Calculated properties

the transition state for O diffusion into Ni/Si-terminated NiSi(010) (axes b < a < c, 1.7 O atoms/nm², between its most stable site on the surface and that up to 2.15 Å deep) was studied in rev-vdW-DF2 (remark: a whole plane shifted sideways, so it may depend on the slab's size), where its Δr$_{max}$ (host atoms) equals 1.38 angstrom and its host deformation energy equals 2.91 eV.
subsurface interstitial H under the Si/Ti-terminated TiSi(210) surface (axes b < c < a, 1.0 H atoms/nm², most stable site up to 2.15 Å deep) was studied in rev-vdW-DF2, where its Δr$_{max}$ (host atoms) equals 0.08 angstrom and its host deformation energy equals 0.06 eV.